Within RPBE//rev-vdW-DF2, the overall reaction MoO₂Br₂(g) + 3 CH₃OH(g) → Mo(s) + 3 HCHO(g) + 2 HBr(g) + 2 H₂O(g) (remark: this method missed its lab check, putting depositions too far uphill) is found to have an E_elec(products) − E_elec(reactants) of 4.12 eV, a reaction Gibbs energy at 200 °C with all gaseous species at partial pressures of 1 bar of 1.73 eV, a reaction Gibbs energy at 300 °C with all gaseous species at partial pressures of 1 bar of 1.33 eV and a reaction Gibbs energy at 400 °C with all gaseous species at partial pressures of 1 bar of 0.94 eV.
Within optB88-vdW//rev-vdW-DF2, the reaction Ru(CH2CHCHCH2)(CO)3(g) + 4 (CH3)2NNH2(g) → Ru(s) + 4 CH3NCH2(g) + 4 HCN(g) + 3 CO(g) + 7 H2(g) (remark: this method missed its lab check, putting depositions too far uphill) is found to have an E_elec(products) − E_elec(reactants) of 9.05 eV, a reaction Gibbs energy at 200 °C with all gaseous species at partial pressures of 1 bar of -2.02 eV, a reaction Gibbs energy at 300 °C with all gaseous species at partial pressures of 1 bar of -3.88 eV and a reaction Gibbs energy at 400 °C with all gaseous species at partial pressures of 1 bar of -5.76 eV.